DFT results

We ran PBE+rVV10L on NiPdGeSi [Pmn2₁, No. 31] (remark: doubtful: it includes the strain energy of another functional's geometry) and found that its enthalpy of formation is -0.40 eV/atom.
When Al₂Sc₃YN₆ [C2, No. 5] is calculated with DFT (PBE), the enthalpy of formation is -1.47 eV/atom.
We ran PET-OMAD-S (machine-learned potential) on In₅AlP₃As₃ [Cm, No. 8] and found that its enthalpy of formation is -0.24 eV/atom.
When Ba6N2BiAs [Fm-3m] is calculated with PET-MAD-S 1.6+D3(BJ) (machine-learned potential), the enthalpy of formation is -1.03 eV/atom.
When InAl2GaSb4 [Pmm2] is calculated with MACE-MPA-0 (machine-learned potential), the enthalpy of formation is -0.15 eV/atom.
We ran PET-MAD-S 1.6 (machine-learned potential) on Rb₁₂IClBr₁₀ [C2/m, No. 12] and found that its enthalpy of formation is -2.06 eV/atom.
We ran PBEsol+D3 on a 2D slab of In₂Te₅ [Cmc2₁, No. 36] (thickness 1 layer) (remark: doubtful: it includes the strain energy of another functional's geometry) and found that its enthalpy of formation is -0.06 eV/atom.
We ran MACE-MPA-0 (machine-learned potential) on a 2D slab of Ge₂TeS and found that its enthalpy of formation is -0.13 eV/atom.